Q: What does PBEsol give for FeB in Pnma (moments alternating up-down-up-down)?
A: The net magnetization is 0.00 Bohr magnetons per atom.
As measured, FeB (Pnma) has a saturation moment per atom of 0.56 μB (extrapolated to 0 K).